Task: estimate the DFT-HSE06 result for Ag2SbAlSe4 (I-4).
Answer: lowest optical phonon at the zone centre (negative if imaginary) 18.35 cm⁻¹

Task: estimate the DFT-PBEsol result for YCuOS (P4/nmm).
Answer: elastic constant C13 67.43 GPa, elastic constant C33 131.4 GPa, elastic constant C44 32.96 GPa, Poisson's ratio (Hill average) 0.306, longitudinal speed of sound in a polycrystal 5.358 km/s and transverse speed of sound in a polycrystal 2.831 km/s

Task: estimate the DFT-PBEsol result for K3P (P6/mmm).
Answer: volume 45.7 Å³/atom

Q: What does RPA@r2SCAN give for MgBeSbH (P3m1)?
A: The formation energy is -0.11 eV/atom.